DFT results

r2SCAN run on cubic Mn₄Ni₇Ge₆ in Im3̄m, #229 (remark: the magnetic order is undecided) finished: magnetic moment = 0.00 μB per atom
r2SCAN run on hexagonal PbZr₃O₂ in P6₃/mmc, #194 finished: magnetic moment = 0.00 μB per atom
r²SCAN+U run on orthorhombic Mg₃CdV₄F₁₆ in Cmmm, #65 finished: magnetic moment = 0.00 μB per atom
r2SCAN run on rhombohedral CaPb₂MgO₆ in R3, #146 finished: magnetic moment = 0.00 μB per atom
HSE06 run on orthorhombic TiGeO₄ in Cmcm, #63 finished: magnetic moment = 0.00 μB per atom
r2SCAN run on Cu5Zn4Si in I4/mmm finished: magnetic moment = 0.00 μB per atom
r2SCAN run on orthorhombic Mg₂CdZnS₄ in Pmn2₁, #31 finished: magnetic moment = 0.00 μB per atom
PBEsol run on Zr8GeSi7 in Pm finished: magnetic moment = 0.00 μB per atom
r2SCAN run on Zr33Pd2Au10C30 in P3 finished: magnetic moment = 0.00 μB per atom
r2SCAN run on trigonal CuHf₈C₄S₈ in P3m1, #156 finished: magnetic moment = 0.00 μB per atom
PBEsol run on Ta in P2/m finished: magnetic moment = 0.00 μB per atom
HSEsol run on hexagonal Ba₁₄Ag₁₃ZnSiSb₁₃ in P6̄, #174 finished: magnetic moment = 0.00 μB per atom